At the DFT-PBE level, PtPdSi₂ (010) (P2₁/m) (5.4 Å film) shows a workfunction of 4.66 eV.
According to DFT-PBEsol, ScAl₂BiO₆ (R3) has a ρ_calc of 6.461 g/cm³, a mean nearest-neighbour distance of 1.955 Å, a cell length a of 5.224 Å, a unit cell dimension c of 13.18 Å, an average distance from Sc to its 6 nearest neighbors of 2.157 Å and an average distance from Al to its 6 nearest neighbors of 1.923 Å.